Compound; Symmetry; Method; Net magnetic moment [μB/atom]; lab value
Eu3HgO; No. 221; DFT (r2SCAN); 4.50; -
Ir4Si4Sr3; No. 217; DFT (r2SCAN); 0.00; -
Ag2BrI3; No. 2; r2SCAN+rVV10; 0.00; -
SSe4Zn5; No. 160; DFT (r2SCAN); 0.00; -
Heusler Co2GeTi; -; DFT (r2SCAN); 0.50; saturation moment per atom 0.485 μB (L2_1)
Cs2Mn3S4; Ibam; DFT (r2SCAN); 0.00; -
PbCrO(BO3); Pnma; hybrid DFT (HSE06); 0.00; -
BS3Tl3; No. 11; r2SCAN+rVV10; 0.00; -